Calculated properties

Within r2SCAN, CdMgSSe in Cm is found to have an energy of formation of -1.16 eV/atom.
A Ga_Al center in AlCuNiZr in F-43m (1 in 8) was studied in HSE06, where its density of states within about 0.4 eV of the Fermi level equals 0.318 states/eV per atom.
Experiment gives Bi2Te3 (R-3m) an ionisation energy of 5.3 eV (photoemission threshold). Within LDA, a 2D sheet of rhombohedral Bi2Te3 in R-3m (1 layer) is found to have an ionization energy of 5.54 eV.
A Si_Ga center (5-fold site) in Ga3PtSr in C2/c (1 in 18) was studied in PBEsol, where its density of states within about 0.4 eV of the Fermi level equals 0.329 states/eV per atom.